Calculated properties

| Crystal | Case | Method | Remark | Work function φ [eV] |
|---|---|---|---|---|
| S8Sn2TaTi | ultrathin sheet | HSE06 | doubtful | 5.75 |
| Ag5Au6Sn | (010) slab, t_film ≈ 9 Å, surface ∥ parent {11-20}_hex, Pd replacing the outermost Ag | PBEsol | - | 5.00 |